{"compound": "TiZrSnS6", "space_group": "R-3", "system": "R-3 order with 100% unlike pairs", "method": "vdW-DF", "remark": "doubtful: it includes the strain energy of another functional's geometry", "relative energy E_rel (reference: R3 ordering) [meV atom⁻¹]": 0.183}